{"compound": "ordered ZnTe0.25S0.25Se0.5", "space_group": "Pm", "system": "Pm-ordered, unlike-pair fraction 46%", "method": "HSE06", "remark": "doubtful: it includes the strain energy of another functional's geometry", "relative energy vs. the Pm ordering with 62% heteroatomic pairs [meV atom⁻¹]": -4.312}
{"compound": "Al3SiCP2N", "space_group": "P1", "method": "r2SCAN", "relative energy vs. the Pm ordering with 62% heteroatomic pairs [meV atom⁻¹]": 125.0}